First-principles data

Within DFT (r2SCAN), an O atom (bonded to 2 Ga and 1 Zn; 2.53 Å from the defect) at an O vacancy holding one H (charge -1; as H on metal; the missing O was bonded to 2 Ga and 1 Zn; nearest metals Zn at 1.8 Å, Ga at 1.8 Å, Ga at 2.4 Å, Ga at 3.0 Å and Ga at 3.2 Å) in amorphous Ga-Zn-O with Ga:Zn = 2:1 (remark: not checked against measurements; a learned potential made the glass; it may ionize in a larger cell; metals trap two of the electrons; without the cell's charged background, about 0.2 eV higher per unit of positive charge; with the core hole its sign may differ) is found to have an initial-state O 1s core-level binding energy shift relative to the O average in the defect-free film of -0.04 eV and an O 1s binding energy shift in the initial-state approximation, relative to the same atom without the defect of 0.17 eV.
An O atom (bonded to 3 Ga; 2.72 Å from the defect) at interstitial H (charge -1; as H on metal; nearest metals Zn at 1.6 Å, Ga at 1.8 Å, Ga at 2.4 Å, Ga at 2.8 Å and Ga at 2.9 Å) in In-Ga-Zn oxide (amorphous, 1:4:1 metal atomic ratio) was studied in DFT (r2SCAN) (remark: not checked against measurements; a learned potential made the glass; usually not the lowest form at this charge; includes a lasting rearrangement of the glass; without the cell's charged background, about 0.2 eV higher per unit of positive charge; with the core hole its sign may differ), where its initial-state O 1s core-level binding energy shift relative to the O average in the defect-free film equals -0.03 eV and its O 1s binding energy shift in the initial-state approximation, relative to the same atom without the defect equals -0.32 eV.
An O atom (bonded to 1 Ga and 3 Zn; 2.32 Å from the defect) at interstitial H (charge -1; as H on metal; nearest metals Ga at 1.6 Å, Zn at 2.3 Å, Zn at 2.4 Å, Ga at 2.7 Å and Zn at 3.1 Å) in In-Ga-Zn oxide (amorphous, 1:3:2 metal atomic ratio) was studied in DFT (r2SCAN) (remark: not checked against measurements; a learned potential made the glass; usually not the lowest form at this charge; without the cell's charged background, about 0.2 eV higher per unit of positive charge; with the core hole its sign may differ), where its initial-state O 1s core-level binding energy shift relative to the O average in the defect-free film equals 0.09 eV and its O 1s binding energy shift in the initial-state approximation, relative to the same atom without the defect equals -0.20 eV.
An O atom (bonded to 2 In and 2 Zn; 3.68 Å from the defect) at an O vacancy holding two H (charge 0; as two H on metals; the missing O was bonded to 3 In; nearest metals In at 1.9 Å, In at 2.3 Å, In at 2.4 Å, Zn at 3.2 Å and Zn at 3.3 Å) in amorphous In-Zn-O with In:Zn = 1:1 was studied in DFT (r2SCAN) (remark: not checked against measurements; a learned potential made the glass; includes a lasting rearrangement of the glass; with the core hole its sign may differ), where its initial-state O 1s core-level binding energy shift relative to the O average in the defect-free film equals 0.16 eV and its O 1s binding energy shift in the initial-state approximation, relative to the same atom without the defect equals -0.03 eV.
Within DFT (r2SCAN), an O atom (bonded to 1 In and 2 Ga; 3.38 Å from the defect) at an O vacancy (charge +2; the missing O was bonded to 1 In and 2 Ga; nearest metals Ga at 1.8 Å, In at 2.1 Å, Ga at 2.6 Å, Ga at 3.2 Å and In at 3.3 Å) in amorphous In-Ga oxide (In:Ga = 1:2) (remark: not checked against measurements; a learned potential made the glass; includes a lasting rearrangement of the glass; without the cell's charged background, about 0.2 eV higher per unit of positive charge; with the core hole its sign may differ) is found to have an initial-state O 1s core-level binding energy shift relative to the O average in the defect-free film of 0.08 eV and an O 1s binding energy shift in the initial-state approximation, relative to the same atom without the defect of -0.45 eV.
An O atom (bonded to 2 In, 1 Ga and 1 Zn; to 1 In, 1 Ga and 1 Zn without the defect; 2.61 Å from the defect) at interstitial H (charge +1; as a hydroxyl; nearest metals Zn at 2.4 Å, In at 2.5 Å, Zn at 2.5 Å, Ga at 2.6 Å and Zn at 2.7 Å) in In-Ga-Zn oxide (amorphous, 3:2:1 metal atomic ratio) was studied in DFT (r2SCAN) (remark: not checked against measurements; a learned potential made the glass; without the cell's charged background, about 0.2 eV higher per unit of positive charge; with the core hole its sign may differ), where its initial-state O 1s core-level binding energy shift relative to the O average in the defect-free film equals 0.07 eV and its O 1s binding energy shift in the initial-state approximation, relative to the same atom without the defect equals 0.33 eV.
An O atom (of a hydroxyl; neighbours Zn at 2.05 Å (which has 4 O), Zn at 2.13 Å (4 O), In at 2.29 Å (6 O); H at 0.967 Å; 0.97 Å from the defect) at interstitial H (charge -1; as a hydroxyl; nearest metals Zn at 2.5 Å, Zn at 2.6 Å, In at 2.8 Å, Ga at 3.0 Å and In at 3.2 Å) in In-Ga-Zn oxide (amorphous, 2:1:3 metal atomic ratio) was studied in DFT (r2SCAN) (remark: not checked against measurements; a learned potential made the glass; it may ionize in a larger cell; metals trap two of the electrons, and in HSE06 such forms are almost never as stable as charge +1; includes a lasting rearrangement of the glass; without the cell's charged background, about 0.2 eV higher per unit of positive charge; with the core hole its sign may differ), where its initial-state O 1s core-level binding energy shift relative to the O average in the defect-free film equals 0.95 eV and its O 1s binding energy shift in the initial-state approximation, relative to the same atom without the defect equals 1.20 eV.
Within DFT (r2SCAN), an O atom (bonded to 3 Ga; 2.64 Å from the defect) at interstitial H (charge +1; as a hydroxyl; nearest metals Ga at 2.5 Å, Ga at 2.6 Å, In at 2.7 Å, Ga at 3.2 Å and Ga at 3.4 Å) in amorphous In-Ga-O with In:Ga = 1:5 (remark: not checked against measurements; a learned potential made the glass; includes a lasting rearrangement of the glass; without the cell's charged background, about 0.2 eV higher per unit of positive charge; with the core hole its sign may differ) is found to have an initial-state O 1s core-level binding energy shift relative to the O average in the defect-free film of 0.03 eV and an O 1s binding energy shift in the initial-state approximation, relative to the same atom without the defect of -0.15 eV.